PbZn2HgS4 [I-42m, tetragonal] | r2SCAN0 (remark: doubtful: it includes the strain energy of another functional's geometry) | energy of mixing from PbHg3S4 and PbZn3S4 in the I-42m structure 8.287 meV/atom